hydroxylated bixbyite In2O3(111) (3.4 bridging OH nm⁻²) after exchange of 2.3 OH nm⁻² for F, reaction OH(surface) + 1/2 F2(g) → F(surface) + 1/2 O2(g) + 1/2 H2(g), surface area of 1.78 nm² per cell by RPBE//r2SCAN+rVV10 (remark: not checked against measurements) → average reaction energy from zero to this coverage -0.77 eV
InGaZnO4 (amorphous, quench rate = 270 K/ps), In atom (bonded to 6 O; 4.00 Å from the defect) at interstitial H (charge -1; as a hydroxyl; nearest metals Ga at 2.4 Å, In at 2.5 Å, Zn at 2.6 Å, In at 2.7 Å and Zn at 2.7 Å) by r2SCAN (remark: such values missed their lab check, which had only other elements; a learned potential made the glass; it may ionize in a larger cell; metals trap two of the electrons, and in HSE06 such forms are almost never as stable as charge +1; includes a lasting rearrangement of the glass) → ¹¹⁵In quadrupolar coupling constant C_Q 125 MHz, quadrupolar asymmetry parameter η_Q 0.84
interstitial O atom in a symmetric Mo(110)/amorphous Al2O3/Mo(110) structure, 1.3 Å from the terminating plane of the electrode at interface 2, density per area 8.9×10¹³ cm⁻² by LAK (remark: one site in one model; not checked against measurements) → defect formation energy at the electrode Fermi level, referenced to O2 molecules -3.83 eV
single Ni atom on freestanding 1T-TiS2 monolayer with two S vacancies at nearest sites on opposite faces, at the site with the largest binding energy by r2SCAN+rVV10 → distance from the sheet's mid-plane 1.30 Å, Bader charge of Ni 0.16 e, shortest Ni-S distance 2.07 Å, shortest Ni-Ti distance 2.52 Å